monoclinic HfO2 (space group P21/c), Mg on Hf's site next to Sn on Hf's site, charge -1, spin 1/2, about C1 symmetry, nucleus: O with 2 Hf at 1.98 to 2.01 Å and 1 Mg at 2.13 Å, 2.73 Å from the atom with the most spin by r²SCAN on HSE06 geometries (remark: this charge is never the stable one; in a test radical the isotropic part was over 25% off the all-electron value) => ¹⁷O hyperfine coupling (A_xx + A_yy + A_zz)/3 -8.92 MHz, axial component of the ¹⁷O hyperfine tensor, (A∥ − A_iso)/2 -9.41 MHz
beta-Ga2O3, Ag at the Ga position (AgGa), charge +1, spin 1/2, on the Ga site with 6 O at a mean 2.00 Å, about C1 symmetry, nucleus: O with 2 Ga at 1.85 to 1.95 Å and 1 Ag at 2.15 Å, with the most spin by PBEsol on HSE06 geometries => ¹⁷O hyperfine coupling (A_xx + A_yy + A_zz)/3 -47.9 MHz, axial component of the ¹⁷O hyperfine tensor, (A∥ − A_iso)/2 -45.4 MHz, C_Q(¹⁷O) 6.25 MHz, ∫(ρ↑ − ρ↓) dV over the atom's Voronoi cell 0.290 electrons
monoclinic ZrO2 (space group P21/c), Mg on Zr's site next to interstitial H, charge 0, spin 1/2, about C1 symmetry, nucleus: O with 1 H at 1.74 Å, 2 Zr at 2.07 to 2.12 Å and 1 Mg at 2.11 Å, 2.7 Å from the atom with the most spin by PBEsol on HSE06 geometries (remark: this charge is never the stable one) => ¹⁷O hyperfine coupling (A_xx + A_yy + A_zz)/3 -5.80 MHz, axial component of the ¹⁷O hyperfine tensor, (A∥ − A_iso)/2 -7.55 MHz, C_Q(¹⁷O) 0.99 MHz, ∫(ρ↑ − ρ↓) dV over the atom's Voronoi cell 0.047 electrons
sapphire (Al2O3), La-Y pair (LaAl–YAl), charge -1, spin 1/2, about C1 symmetry, nucleus: O with 3 Al at 1.78 to 1.97 Å and 1 La at 2.18 Å, 3.19 Å from the atom with the most spin by r²SCAN on HSE06 geometries (remark: in a test radical the isotropic part was over 25% off the all-electron value) => ¹⁷O hyperfine coupling (A_xx + A_yy + A_zz)/3 -61.0 MHz, axial component of the ¹⁷O hyperfine tensor, (A∥ − A_iso)/2 -6.96 MHz
ordered Hf0.5Zr0.5O2 (space group Pc), Al-H pair (Al_{Zr}–H_{i}), polar orthorhombic phase, Hf and Zr in alternate (001) planes, charge +1, spin 1/2, about C1 symmetry, nucleus: O with 1 H at 0.98 Å, 1 Al at 1.93 Å, 1 Hf at 2.37 Å and 1 Zr at 2.61 Å, 2.76 Å from the atom with the most spin by PBEsol on HSE06 geometries (remark: a lower, rearranged state exists) => ¹⁷O hyperfine coupling (A_xx + A_yy + A_zz)/3 -3.92 MHz, axial component of the ¹⁷O hyperfine tensor, (A∥ − A_iso)/2 -4.55 MHz, C_Q(¹⁷O) -4.45 MHz, ∫(ρ↑ − ρ↓) dV over the atom's Voronoi cell 0.025 electrons
MgO, Zr at the Mg position (ZrMg), charge +1, spin 1/2, about D4h symmetry, nucleus: O with 6 Mg at 2.07 to 2.11 Å, 4.71 Å from the atom with the most spin, mean of 8 alike by PBEsol on HSE06 geometries => ¹⁷O hyperfine coupling (A_xx + A_yy + A_zz)/3 -1.61 MHz, axial component of the ¹⁷O hyperfine tensor, (A∥ − A_iso)/2 -0.23 MHz, C_Q(¹⁷O) 0.15 MHz, ∫(ρ↑ − ρ↓) dV over the atom's Voronoi cell 0.001 electrons